First-principles data

According to LAK ΔSCF on r²SCAN geometries, an O atom (neighbours Ga at 1.84 Å (which has 4 O), Ga at 1.86 Å (4 O), Ga at 2.03 Å (5 O); 2.8 Å from the defect) at interstitial H (charge -1; as H on metal; nearest metals Ga at 1.6 Å, Zn at 1.8 Å, Ga at 2.9 Å, Ga at 3.2 Å and Zn at 3.2 Å) in gallium zinc oxide (amorphous, 2 Ga per 1 Zn) (remark: not checked against measurements; a learned potential made the glass; usually not the lowest form at this charge; includes a lasting rearrangement of the glass; without the cell's charged background, about 0.2 eV higher per unit of positive charge) has an oxygen 1s core-level binding energy minus its mean value in the film without defects of 0.26 eV. At the CCSD(T)//ωB97X-D3(BJ) level, the removal of one bromine atom from an isolated MgBr(NH2) molecule to leave Mg(NH2) (remark: not checked against measurements) shows a bond dissociation energy (BDE) at 0 K of 4.23 eV. At the HSE06-D3//r²SCAN+rVV10 level, H2O adsorbed on α-quartz SiO2(10-10) with 7.6 vicinal silanols per nm² (coverage 0.76 per nm², intact) (remark: the same calculation in r2SCAN+rVV10 missed its lab check) shows an adsorption energy (negative if bound) of -0.62 eV. At the rev-vdW-DF2 level, adsorbed NH on the (111) surface of copper (0.9 nm² cell) (remark: at best metastable in rev-vdW-DF2; lies above a mixture of thinner and denser layers in rev-vdW-DF2; may be far too high, as forms that rebuild the surface were set aside) shows a work function Φ at 12.2 nm⁻² of 3.17 eV and an average QTAIM (Bader) charge per adsorbate at 12.2 nm⁻² of -0.63 e. At the DFT (PBEsol) level, a (001) SrTiO3/CaZrO3 perovskite SL (1 and 1 cation planes in turn, stress-free, space group Pc, pseudocubic axes a ≤ b) (remark: the same calculation in r2SCAN+rVV10 missed its lab check; the cell is polar, so this may be a frozen ferroelectric's response; omits the quantum motion that keeps real SrTiO3 non-polar) shows a soft-mode frequency (E ∥ a) of 49 cm^-1, a soft-mode wavenumber along b of 49 cm^-1, a soft-mode frequency along the c axis of 49 cm^-1, a soft-mode dielectric strength normalised to the sum over all polar phonons (E ∥ a) of 0.24, a relative contribution of the soft mode to the lattice dielectric constant along b of 0.24 and a ratio of the soft-mode dielectric strength to the ionic permittivity along c of 0.53. According to r²SCAN+rVV10, HCl adsorbed on zinc-blende ZnS(110), with one H2S for each top Zn, a third of them split into SH and H (coverage 0.82 per nm², intact) (remark: not checked against measurements; the surface is metastable, as it has a lower form; at best metastable, as a reacted form is lower in r2SCAN+rVV10) has an adsorption energy (negative if bound) of -0.46 eV. At the r²SCAN ΔSCF on r²SCAN+rVV10 geometries level, an O atom (bonded to C, and to W of the surface) of intact adsorbed tricarbonyl(2,3-dimethylbutadiene)ruthenium on adsorbate-free W(110) (coverage 0.88 per nm²) (remark: not checked against measurements; at best metastable, as a reacted form is lower) shows an O 1s core-level shift relative to O bonded to C in gas-phase Ru(dmbd)(CO)3, with the work function of the adsorbate-free surface added of -3.52 eV, an initial-state part of the O 1s shift (relative to O bonded to C in gaseous Ru(dmbd)(CO)3, after adding the adsorbate-free surface's work function) of -0.52 eV and a final-state (screening) part of the O 1s shift (relative to O bonded to C in gaseous Ru(dmbd)(CO)3, after adding the adsorbate-free surface's work function) of -3.00 eV. At the HSE06-D3(BJ)//r²SCAN+rVV10 level, the reaction BCl3(g) + H* → BCl2* + HCl(g) (exchange with a surface group; the two bonds swap partners) at a surface Ge atom next to Ge on hydrogen-covered silicon (001) 2×1 surface (2.36 nm² cell) (remark: not checked against measurements) shows an activation energy from the adsorbed state of 1.38 eV, a transition-state energy relative to the separated reactants of 1.03 eV, a backward barrier from the adsorbed products of 0.82 eV and an E_a,overall incl. desorption (largest energy increase from any state to a later one) of 1.38 eV. According to harmonic transition-state theory on r²SCAN+rVV10//rev-vdW-DF2, the reaction Ir(chd)* + O* → Ir(cyclo[CH2CHCHCHCHCH])* + OH* on Ir(211) (chd: 1,3-cyclohexadiene) (remark: the same calculation in rev-vdW-DF2 missed its lab check on barriers) has a lg(k_f/s⁻¹) at 200 °C, site-normalised, unit coverages of -2.2, a lg(k_f/s⁻¹) at 300 °C, site-normalised, unit coverages of 0.6, a lg(k_f/s⁻¹) at 400 °C, site-normalised, unit coverages of 2.6 and a log10 of the backward rate constant in site⁻¹ s⁻¹ at 300 °C and unit coverages of -2.8. According to HSE06 hybrid DFT, substitutional boron in diamond (C) (neutral, 1 unpaired electron) (remark: its small supercell probably lowers the symmetry; rough, as its electronic state depends on the k-points; the force constants are rough) has an on-site force constant of B along the softest direction of 31.6 eV/Å², a middle eigenvalue of the on-site force-constant matrix of B of 39.1 eV/Å² and a largest eigenvalue of the on-site force-constant matrix of B of 39.2 eV/Å². According to scalar-relativistic r²SCAN, an isolated pair of neutral Be and Tc atoms (lowest electronic state found, relative to the separate atoms) (remark: not checked against measurements) has an interaction energy at a separation of 0.1 Å of 11639.0 eV, an interaction energy at a separation of 0.125 Å of 8010.5 eV, an interaction energy at a separation of 0.15 Å of 5790.4 eV, an interaction energy at a separation of 0.2 Å of 3389.3 eV, an interaction energy at a separation of 0.25 Å of 2201.3 eV and an interaction energy at a separation of 0.3 Å of 1491.7 eV. According to B2GP-PLYP-D3(BJ)//ωB97X-D3(BJ), gaseous Ti(NMe2)3 (name: tris(dimethylamido)titanium) (remark: not checked against measurements) has a vertical ionization energy of 5.48 eV and an adiabatic IP of 5.30 eV. At the ωB97M-V//ωB97X-D3(BJ) level, gaseous SiMe(NH2) (name: amido(methyl)silicon) shows a 2S+1 (ground state) of 1. At the r²SCAN ΔSCF on r²SCAN+rVV10 geometries level, a surface In atom (bonded to 4 F and 3 O; 2.1 Å below the surface's top heavy atom) of fluorinated bixbyite In2O3(111), with 10.1 F per nm² (remark: its lab check passed, but had no case like this; one of several forms of this termination) shows an In 3d5/2 binding energy shift relative to the substrate peak of 1.04 eV, an In 3d5/2 core-level shift excluding final-state screening, relative to the same line of the substrate of 0.65 eV and a ΔBE_final(In 3d5/2) vs. substrate peak of 0.39 eV. At the r²SCAN+rVV10 level, the etch step (*O)2(*SiCl)SiCl + HCl(g) → (*O)(*SiCl)SiCl2 + *OH (HCl breaking the Si-O back bond; O inserted in two of its back bonds) on Cl-Si(100) surface (2×1, 1 Cl on each dimer atom) (1.18 nm² cell) (remark: not checked against measurements) shows a ΔE_ads prior to reaction (< 0 when bound) of -0.17 eV and a ΔE (separated reactants → product) of 0.24 eV. According to B2GP-PLYP-D3(BJ)//ωB97X-D3(BJ), the gas-phase dissociative electron attachment e⁻ + 4-FC6H4NH2 → C6H5FN⁻ (SMILES [NH]c1ccc(F)cc1) + H (parent molecule: 4-fluoroaniline) (remark: not checked against measurements) has a 0 K thermochemical limit for the reaction of 2.18 eV. According to rev-vdW-DF2, an N,N'-dimethylacetamidinate adlayer on the (10-15) surface of ruthenium (1.35 nm² cell, Me-amd: N,N'-dimethylacetamidinate) has a work function Φ at 0.7 nm⁻² of 4.03 eV, an average QTAIM (Bader) charge per adsorbate at 0.7 nm⁻² of -0.33 e, a work function Φ at 1.5 nm⁻² of 3.51 eV, an average QTAIM (Bader) charge per adsorbate at 1.5 nm⁻² of -0.37 e, a work function Φ at 2.2 nm⁻² of 2.76 eV and an average QTAIM (Bader) charge per adsorbate at 2.2 nm⁻² of -0.45 e. At the r²SCAN+rVV10//rev-vdW-DF2 level, *MoO2(HBr)(NH) → *MoO2(NH) + *HBr on β-Mo2N(001) (Mo/N-terminated) (remark: the same calculation in rev-vdW-DF2 missed its lab check; only an estimate, as no saddle converged) shows a forward barrier E_a,fwd, referenced to the adsorbed reactant of 0.58 eV. At the LAK on r²SCAN geometries level, 4H-SiC (P63mc) at a substitutional Sb doping level of 7.6×10²⁰/cm³ (1.56% of C lattice sites) (periodic array of neutral dopants, site beside 4 Si (hexagonal), at the undoped r2SCAN lattice, site symmetry 3m, no spin-orbit coupling) (remark: the same calculation in HSE06 missed its lab check; another form is close in energy, and other methods may prefer it) shows a rigid-band optical mass m*_opt along c of the undoped crystal at matched electron density of 0.566 mₑ and a rigid-band optical mass m*_opt perpendicular to c of the undoped crystal at matched electron density of 0.388 mₑ. According to r²SCAN ΔSCF on r²SCAN+rVV10 geometries, a C atom (in C5H6HfO; bonded to H, 2 C and Hf; one of 5 alike) of the adsorbed product of the step (O)2Hf(C5H5)(NMe2)* + H2O → (O)2Hf(C5H5)(OH)* + HNMe2 (earlier: HfCp(NMe2)3 binds at O-H and loses NMe2 as HNMe2, then the grafted group loses NMe2 as HNMe2 to another O-H) on (-111)-oriented monoclinic HfO2 after surface hydroxylation (2.3 × 10¹⁴ terminal and 2.3 × 10¹⁴ bridging OH groups/cm²) (coverage 0.76 per nm²) (remark: not checked against measurements; the product may have lower forms) has a C 1s core-level shift with respect to C bound to H, 2 C and Hf in gas-phase CpHf(NMe2)3 of -0.16 eV, an initial-state part of the C 1s shift (relative to C bonded to H, 2 C and Hf in gaseous HfCp(NMe2)3) of 0.58 eV and a final-state (screening) part of the C 1s shift (relative to C bonded to H, 2 C and Hf in gaseous HfCp(NMe2)3) of -0.74 eV. According to r2SCAN meta-GGA, an In atom (bonded to 5 O and 1 H; to 6 O without the defect; 1.97 Å from the defect) at interstitial H (charge -1; as H on metal; nearest metals Zn at 1.7 Å, In at 2.0 Å, In at 3.0 Å, Zn at 3.1 Å and In at 3.5 Å) in amorphous 5:1:3 indium-gallium-zinc oxide (remark: not checked against measurements; a learned potential made the glass; usually not the lowest form at this charge; without the cell's charged background, about 0.2 eV higher per unit of positive charge; with the core hole its sign may differ) has an initial-state contribution to the In 1s binding energy shift from the average over In atoms in the defect-free film of 0.08 eV and a defect-induced initial-state shift in the In 1s binding energy of the same atom of 0.10 eV. At the r²SCAN+rVV10 level, Cl on O's site in free-standing monolayer SnO (remark: the same atoms are lower as another defect; not checked against measurements) shows a formation energy when neutral (from Cl2 gas and O2 gas) of 2.89 eV. According to r²SCAN on r²SCAN+rVV10 geometries, a surface Ti atom (bonded to 5 N, and to N of the adsorbate; level with the adsorbate-free surface's top heavy atom; one of 3 alike) beside intact adsorbed ZrCp(NMe2)3 on bare TiN(100) (coverage 0.86 per nm²) has an atoms-in-molecules (AIM) charge on Ti in the ground state of 1.87 e, a Bader charge on Ti in the core-hole state, including the charge of the hole of 1.49 e and a difference between the highest and lowest initial-state Ti 2p3/2 shifts of like atoms of 0.24 eV. At the DFT (PBEsol) level, Y-doped polar orthorhombic ZrO2 (Pca2₁) with Y on 6.25% of cation sites and charge-compensating vacancies on 1.56% of O sites (clamped to the polar phase's (111) plane at +2% biaxial strain, in its own lowest orientation, one quasi-random Zr30Y2O63 cell) (remark: not checked against measurements) shows a film energy relative to the polar orthorhombic phase (Pca2_1) film of 0.0 meV per formula unit.